Calculated properties

CsErS₂ (space group R-3m), +2.4% (0001) biaxial strain
functional: GGA-PBEsol
relative change in the (0001) interplanar spacing: -1.443 %

BeZnS₂ (space group R3m), -1.6% (0001) biaxial strain
functional: r²SCAN
relative change in the (0001) interplanar spacing: 0.833 %

CaZn₂As₂ (space group P-3m1), -3% (0001) biaxial strain
functional: GGA-PBEsol
relative change in the (0001) interplanar spacing: 1.759 %

ScAl3N4 (space group P3m1), +1% biaxial strain in the (0001) plane
functional: r²SCAN
relative change in the (0001) interplanar spacing: -0.779 %

Li₃NbS₃Te (space group R3m), -2% (0001) biaxial strain
functional: r²SCAN
relative change in the (0001) interplanar spacing: 2.138 %

Ba₂SrAs₂ (space group P-3m1), -1.5% (0001) biaxial strain
functional: HSE
relative change in the (0001) interplanar spacing: 2.221 %

InAlS3 (space group R3m), +1.5% biaxial strain in the (0001) plane
functional: r2SCAN+D3(BJ)
relative change in the (0001) interplanar spacing: -1.383 %

Pt₄S₃Se₅ (space group P3m1), +1% (0001) biaxial strain
functional: r2SCAN+D3(BJ)
relative change in the (0001) interplanar spacing: -2.228 %

PbSnSSe (space group R-3m), -2% (0001) biaxial strain
functional: r²SCAN
relative change in the (0001) interplanar spacing: 2.026 %

CsRbLiInH₆ (space group P3m1), -1.6% (0001) biaxial strain
functional: r²SCAN
relative change in the (0001) interplanar spacing: 0.080 %

LaFClI (space group R3m), -1.5% biaxial strain in the (0001) plane
functional: HSE06+D3
relative change in the (0001) interplanar spacing: 0.949 %

W3MoS4Te4 (space group P3m1), -3% biaxial strain in the (0001) plane
functional: r2SCAN+D3(BJ)
relative change in the (0001) interplanar spacing: 1.278 %

ZnSe (space group R3m), -1% (0001) biaxial strain
functional: HSE
relative change in the (0001) interplanar spacing: 0.610 %

Ga4Se3S (space group P63mc), +2.4% biaxial strain in the (0001) plane
functional: r2SCAN+D3(BJ)
relative change in the (0001) interplanar spacing: -1.418 %

SrTiF₆ (space group R-3m), -2.25% (0001) biaxial strain
functional: r²SCAN
relative change in the (0001) interplanar spacing: 1.248 %

Cd₃GeI₈ (space group R-3m), +1% (0001) biaxial strain
functional: r2SCAN+rVV10
relative change in the (0001) interplanar spacing: -0.746 %

NaFeS₃ (space group R-3), -2% (0001) biaxial strain
functional: r²SCAN
relative change in the (0001) interplanar spacing: 1.952 %

In₂GaP₃ (space group P3m1), -1.5% (0001) biaxial strain
functional: r²SCAN
relative change in the (0001) interplanar spacing: 0.806 %

Ga4AlPAs4 (space group R3m), -1.5% biaxial strain in the (0001) plane
functional: HSE
relative change in the (0001) interplanar spacing: 0.684 %

NiAs-type PdTe, -0.5% (0001) biaxial strain
functional: r²SCAN
relative change in the (0001) interplanar spacing: 0.549 %

Ga₂AlBSb₄ (space group P3m1), -2% (0001) biaxial strain
functional: r²SCAN
relative change in the (0001) interplanar spacing: 0.727 %

Hf₂N₂Se (space group P6₃/mmc), -0.75% (0001) biaxial strain
functional: HSE
relative change in the (0001) interplanar spacing: 0.528 %

ZrPtS3Te (space group P3m1), +0.5% biaxial strain in the (0001) plane
functional: r2SCAN+D3(BJ)
relative change in the (0001) interplanar spacing: -0.482 %

Zn₄SSe₃ (space group P3m1), -1.5% (0001) biaxial strain
functional: r²SCAN
relative change in the (0001) interplanar spacing: 0.886 %